According to ωB97M-V//r2SCAN+rVV10, the reaction CH3O3S* + H2O → MeSO3H + OH* at a full inhibitor layer of methanesulfonic acid (bound by MeSO3H + NH2* → CH3SO3* + NH3; 3.4 per nm²) on NH₂/NH-terminated amorphous Si₃N₄ (4.3 NH₂/nm², 4.3 NH/nm²) (supercell area of 1.16 nm²) (remark: r2SCAN+rVV10 missed its lab check on layers' densities and losses; its edge-sharing tetrahedra may be unusually reactive; one patch of a glass that a learned potential made; the slab has a lower form) has an activation barrier (from the adsorbed state) of 1.70 eV, a transition-state energy (relative to the separated reactants) of 1.10 eV, a reaction energy (from the separated reactants to the adsorbed products) of -0.48 eV, a reaction energy (from the separated reactants to the separated products) of 0.86 eV, a reaction energy (from the separated reactants to the separated products, with the surface annealed) of 0.71 eV and a desorption energy of the gaseous product of 1.34 eV.
At the HSE06-D3(BJ)//r2SCAN+rVV10 level, the reaction O-H* + O-Hf(C5H5)(NMe2)2* → (O)2Hf(C5H5)(NMe2)* + HNMe2 (later ligand exchange; following O-H* + HfCp(NMe2)3 → O-Hf(C5H5)(NMe2)2* + HNMe2; the grafted Hf is bonded to one O of the surface) on amorphous SiO₂ with 4.1 OH/nm² (surface supercell of 1.45 nm²) (remark: r2SCAN+rVV10 missed its lab check on barriers; one patch of a glass that a learned potential made) shows an activation barrier of 0.40 eV, a reverse barrier (from the adsorbed products) of 0.78 eV and an overall barrier (largest rise from any state to a later one, desorption included) of 0.53 eV.
According to r2SCAN+rVV10, the reaction Si-H* + Si3H8 → Si-SiH2(SiH3)* + SiH4 on Si(100)-(2×1), with one H on each dimer atom (1.18 nm² cell) (remark: this method missed its lab check on barriers) has an activation barrier (from the adsorbed state) of 2.22 eV and a transition-state energy (relative to the separated reactants) of 1.79 eV.
According to r2SCAN+rVV10, the reaction OH* + SiMe3(NHSiMe3) → hmds* + H2O (SiMe3(NHSiMe3) = hexamethyldisilazane) on amorphous HfO₂ with 6.7 OH/nm² (supercell area of 1.19 nm²) (remark: this method missed its lab check on barriers; one patch of a glass that a learned potential made) has an activation barrier (from the adsorbed state) of 1.09 eV and a transition-state energy (relative to the separated reactants) of -0.02 eV.